Simulation summary

With r2SCAN, we obtain for a Sn atom occupying a Hf lattice site next to an O vacancy in monoclinic HfO2 in P2_1/c (O site type: 3 × Hf at mean 2.08 Å, spin polarization 0 μB at q = 0 and 1 μB at q = -1) (remark: the host also self-traps holes; such values missed their lab check) an emission width at 0 K (hole capture at charge -1) of 0.44 eV.
With HISS, we obtain for a N atom occupying an O lattice site next to an O vacancy in InGaZnO4 in P2/m (ordered-cation model, O site with local environment Ga×2, Zn×2, mean 1.99 Å, and O site with local environment Ga×2, Zn×2, mean 1.99 Å, N↑ − N↓ equivalent to 1 μB at q = +2 and 0 μB at q = +1, q = +2 not in its lowest-energy configuration but a metastable one) (remark: the pair isn't bound at some charges; such values missed their lab check) an emission width at 0 K (electron capture at charge +2) of 0.52 eV.
With HISS, we obtain for a Si vacancy in 3C-SiC in F-43m (spin state with total moment 2 μB for defect charge 0 and 3 μB for defect charge -1, metastable form of the defect at charge 0) (remark: may be a broken-symmetry spin state; such values missed their lab check) an emission width at 0 K (electron capture at charge 0) of 0.32 eV and an emission width at 0 K (hole capture at charge -1) of 0.33 eV.
With HSE06, we obtain for Pt on Si's site in β-Si3N4 in P63/m (net spin 1 μB at charge +1 and 0 μB at charge 0) (remark: such values missed their lab check) an emission width at 0 K (electron capture at charge +1) of 0.49 eV.
With HSE06, we obtain for Re on Ga's site in zinc-blende GaAs in F-43m (net spin 1 μB at charge +1 and 0 μB at charge 0) (remark: such values missed their lab check) an emission width at 0 K (electron capture at charge +1) of 0.10 eV and an emission width at 0 K (hole capture at charge 0) of 0.10 eV.
Calculations on a Sb atom occupying an Al lattice site in corundum (Al2O3) (total magnetic moment 1 μB for q = -1 and 0 μB for q = -2) with HISS (remark: such values missed their lab check) yield an emission width at 0 K (hole capture at charge -2) of 0.69 eV.
With HSE06, we obtain for Ni on Ga's site in beta-Ga2O3 in C2/m (on the Ga site with 6 O neighbours at a mean 2.00 Å, net spin 1 μB at charge 0 and 2 μB at charge -1) (remark: a lower electronic state was found; such values missed their lab check) an emission width at 0 K (electron capture at charge 0) of 0.61 eV.
With HISS, we obtain for interstitial Co in wurtzite GaN (total magnetic moment 3 μB for q = +2 and 2 μB for q = +1) (remark: such values missed their lab check) an emission width at 0 K (electron capture at charge +2) of 0.45 eV and an emission width at 0 K (hole capture at charge +1) of 0.45 eV.
With r2SCAN, we obtain for a Si vacancy in hafnon (HfSiO4) (spin state with total moment 1 μB for defect charge -3 and 0 μB for defect charge -4, metastable form of the defect at charge -4) (remark: one charge is never the lowest (negative U); such values missed their lab check) an emission width at 0 K (electron capture at charge -3) of 0.57 eV and an emission width at 0 K (hole capture at charge -4) of 0.42 eV.
With r2SCAN, we obtain for substitutional Pt next to substitutional Sn in Si-I (total magnetic moment 0 μB for q = 0 and 1 μB for q = -1) (remark: the spin is unsure; such values missed their lab check) an emission width at 0 K (hole capture at charge -1) of 0.09 eV.
Calculations on a vacancy of N in wurtzite AlN in P63mc (net spin 0 μB at charge -1 and 1 μB at charge -2) with HISS (remark: the spin is unsure; a lower electronic state was found; such values missed their lab check) yield an emission width at 0 K (hole capture at charge -2) of 0.48 eV.
Calculations on interstitial Fe in alpha-quartz SiO2 in P3_221 (spin state with total moment 3 μB for defect charge -1 and 2 μB for defect charge -2, metastable form of the defect at charge -1) with HSE06 (remark: such values missed their lab check) yield an emission width at 0 K (hole capture at charge -2) of 0.54 eV.